| crystal | symmetry | theory | result |
|---|---|---|---|
| Y₃P₂Se | Immm | r2SCAN | nearest neighbours (Y–P) 2.79 Å; nearest neighbours (Y–Se) 2.85 Å |
| ThCr2Si2-type LaPd₂As₂ | - | r2SCAN | field gradient Vzz (La) -1.72 ×10²¹ V/m²; field gradient's asymmetry (La) 0.00; quadrupole coupling size (La) 8.57 MHz; highest NQR line (La) 1.84 MHz; field gradient Vzz (As) 16.2 ×10²¹ V/m²; field gradient's asymmetry (As) 0.00 |
| Sr₃ZrSi₂O₉ | P2₁/c | r2SCAN | field gradient Vzz (Zr) 10.3 ×10²¹ V/m²; field gradient's asymmetry (Zr) 0.74; quadrupole coupling size (Zr) 44.0 MHz; highest NQR line (Zr) 12.2 MHz |
| cubic perovskite SrNbO3 | Pm-3m | r2SCAN | interband ε2 (3 eV) 0.78; interband ε2 (5 eV) 1.3 |